DFT results

According to HSE, ZrAgAl2 (P4/mmm) has a frequency of the lowest Γ-point optical mode (negative values denote imaginary frequencies) of 107.2 cm-1.

At the HSE12s level, SrPtAl (P-62m) (on the lattice of CaPtAl) shows an average DOS within approximately ±0.2 eV of the Fermi level of 0.399 states/eV per atom.

According to r2SCAN+rVV10, ordered Zn0.75Hg0.25Te (R3m) (remark: doubtful: it includes the strain energy of another functional's geometry) has a formation energy from the elements of -0.42 eV per atom.

At the WC level, FeAl2Si (P63/mmc) shows a formation energy from the elements of -0.39 eV per atom.

At the r2SCAN+rVV10+SOC level, Lu2RuNi3 (R-3m) (-3.6% (10-10) biaxial strain, out-of-plane dimension fixed) shows an average DOS within approximately ±0.2 eV of the Fermi level of 0.803 states/eV per atom.

At the GGA-PBEsol level, Y2Sc3N5 (C2/m) shows a K0 of 187 GPa.

At the r²SCAN level, YRh (P6_3/mmc) shows a crystallographic density Dx of 7.217 g/cm^3, a mean nearest-neighbour (NN) spacing of 2.823 Å, a unit cell dimension a of 4.204 Å and a unit-cell parameter c of 5.768 Å.

At the r²SCAN level, ordered Cd0.5Zn0.5S0.5Se0.5 (P-4m2) shows a mean atomic volume of 23.9 A^3/atom.